Ta$_{3}$Nb$_{2}$W [Cmmm, No. 65]
functional: MS1
density of states N(E) averaged over approximately E$_{F}$ ± 0.2 eV: 1.139 states/eV per atom

GeSeS [P2/m, No. 10]
functional: rVV10
density of states N(E) averaged over approximately E$_{F}$ ± 0.2 eV: 0.205 states/eV per atom
modulus of rigidity (Hill average): 18.30 GPa
Young's modulus (Voigt–Reuss–Hill average): 47.39 GPa
Hill-averaged Poisson ratio: 0.295

CaCo2SiP [I4mm]
functional: r²SCAN
density of states N(E) averaged over approximately E$_{F}$ ± 0.2 eV: 0.543 states/eV per atom
intraband plasma frequency ω$_{p}$ (isotropic average): 3.650 eV
in-plane Drude plasma frequency: 3.409 eV
ω$_{p}$ ∥ c: 4.089 eV
(ρλ)_avg over directions: 14.90 10⁻¹⁶ Ω m²
resistivity–mean free path product in the basal plane: 15.52 10⁻¹⁶ Ω m²

L12 Fe3Pt [Pm-3m], -3% biaxial strain in the (111) plane
functional: GGA-PBEsol
density of states N(E) averaged over approximately E$_{F}$ ± 0.2 eV: 1.324 states/eV per atom
avg. Fermi velocity v$_{F}$: 2.888 10⁵ m/s
spin polarization around the Fermi energy: -11.62 %
max. atomic spin moment m$_{s}$: 2.454 μ_B
strain-induced change in total energy: 27.05 meV atom⁻¹
mean in-plane stress (negative in compression): -12.66 GPa
observed: unstrained Fe3Pt (Cu3Au type, Pm-3m): ordered moment = 2.7 μB (for Fe, 4.2 K, atomically ordered)

TaZrCrRu [P4mm, No. 99], using the TaNbCrRu cell parameters
functional: BEEF-vdW
density of states N(E) averaged over approximately E$_{F}$ ± 0.2 eV: 0.659 states/eV per atom
avg. Fermi velocity v$_{F}$: 4.158 10⁵ m/s
spin polarization around the Fermi energy: -18.81 %
max. atomic spin moment m$_{s}$: 0.623 μ_B

ScPtPd2 [P4/mmm], at 10 GPa
functional: HSE12
density of states N(E) averaged over approximately E$_{F}$ ± 0.2 eV: 0.350 states/eV per atom
avg. Fermi velocity v$_{F}$: 6.680 10⁵ m/s

CaMg4Ge3 [P4/mmm]
functional: HSE06
density of states N(E) averaged over approximately E$_{F}$ ± 0.2 eV: 0.121 states/eV per atom

Cd$_{2}$MgSe$_{2}$Te [Immm, No. 71]
functional: HSE06
density of states N(E) averaged over approximately E$_{F}$ ± 0.2 eV: 0.036 states/eV per atom

MgSrF$_{2}$ [R-3m, No. 166]
functional: LDA
density of states N(E) averaged over approximately E$_{F}$ ± 0.2 eV: 0.268 states/eV per atom
avg. Fermi velocity v$_{F}$: 5.892 10⁵ m/s
modulus of rigidity (Hill average): 18.86 GPa
Young's modulus (Voigt–Reuss–Hill average): 50.58 GPa
second-order elastic constant C$_{11}$: 69.49 GPa
second-order elastic constant C$_{12}$: 43.48 GPa

Ta$_{2}$Pb [I4/mmm, No. 139], under biaxial strain of -3.6% in the (110) plane
functional: HSE06
density of states N(E) averaged over approximately E$_{F}$ ± 0.2 eV: 0.264 states/eV per atom
avg. Fermi velocity v$_{F}$: 6.288 10⁵ m/s
strain-induced change in total energy: 61.65 meV atom⁻¹
mean in-plane stress (negative in compression): -15.52 GPa

Mg$_{3}$Al [Fm-3m, No. 225]
functional: AM05
density of states N(E) averaged over approximately E$_{F}$ ± 0.2 eV: 0.392 states/eV per atom
avg. Fermi velocity v$_{F}$: 11.40 10⁵ m/s

Rh$_{2}$PtInB [P4/mmm, No. 123]
functional: LDA
remark: doubtful: the average over energy may be far from the value at the Fermi level itself, and can even change the other way
density of states N(E) averaged over approximately E$_{F}$ ± 0.2 eV: 0.190 states/eV per atom